Simulation summary

Q: What does LDA give for SrPbH2O2ClBr (space group P3m1) (2 + 2 superlattice)?
A: The formation energy is -1.92 eV/atom.

Q: What does HSE06 give for NbPt<sub>2</sub> (space group Immm)?
A: The average DOS within approximately ±0.4 eV of the Fermi level is 0.437 states/eV per atom.